We ran the study of a defect (r²SCAN, against HSE06's band edges) on Cr on Ag's site in chalcopyrite AgInS2 [I-42d] and found that its formation energy of the defect with the Fermi level at mid-gap, under growth conditions that favour it is 1.09 eV.
When Ni8Sn7SiB16O48 [R-3] is calculated with r²SCAN+U (remark: the magnetic order is undecided), the maximum local magnetic moment is 1.74 Bohr magnetons, the spontaneous magnetization is 0.00 T and the energy change from FM to the most stable non-FM ordering is 0.0 meV per magnetic atom.
Experiment gives LuVO4 (I41/amd) a density of 6.23 g/cm³ (zircon type). When zircon-type LuVO4 [I41/amd] is calculated with r²SCAN+rVV10, the volumetric mass density is 6.32 g/cm3, the formation energy with respect to competing phases is -209 meV/atom and the atomisation energy per atom is 6.75 eV/atom.
When the (01-13) face of diniobium carbide (Nb2C) [P-3m1] is calculated with DFT (r2SCAN), the work function is 3.8 eV.
When La2Zn5Sn intermetallic [Cmcm] is calculated with DFT (r2SCAN), the average formation energy E_f for a vacancy set is 1.53 eV.
We ran r²SCAN+rVV10 on the (10-14) surface of TlBiSe2 [R-3m] and found that its E_surf is 0.4 J/m2.
When Co5B2P [I4/mcm] is calculated with r²SCAN+rVV10, the shear modulus of elasticity is 85 GPa and the elastic modulus is 224 GPa.
We ran DFT (r2SCAN) on NbIr3 [Pm-3m] and found that its shear modulus of elasticity is 223 GPa and its elastic modulus is 548 GPa.
We ran DFT (r2SCAN) on YZrNi2 intermetallic [P2_1/m] and found that its shear modulus of elasticity is 30 GPa and its elastic modulus is 82 GPa.
When CdIBr [R3m] is calculated with r²SCAN+rVV10, the volumetric mass density is 5.47 g/cm3, the formation energy with respect to competing phases is 16 meV/atom and the atomisation energy per atom is 2.29 eV/atom.
We ran r²SCAN+rVV10 on Zn5Se4S [I-4] and found that its volumetric mass density is 5.15 g/cm3, its formation energy with respect to competing phases is 3 meV/atom and its atomisation energy per atom is 3.08 eV/atom.
We ran a hydrogen-like model (on r²SCAN+rVV10's band mass) on Te on Sb's site in RhSbTe [P213] (remark: a hydrogen-like estimate) and found that its depth of the defect donor level from the conduction band edge (HSE06 hybrid functional) is 0.03 eV and its HSE06-calculated depth ΔE of the deepest defect level from the closer of E_c and E_v is 0.03 eV.